Calculated properties

Ba2NbO6Tb (space group I4/m); DFT-LDA; electronic permittivity 4.92
lead difluoride (space group Fm-3m), using the r²SCAN-relaxed structure; HSE06 hybrid DFT (remark: on the structure from r²SCAN); electronic permittivity 3.04 [observed: electronic permittivity 2.9 (fluorite, approximate value)]